First-principles data

CoCuKSe3 (space group P21/m, monoclinic); r²SCAN; average interband ε₂ between 800 and 2500 nm 7.4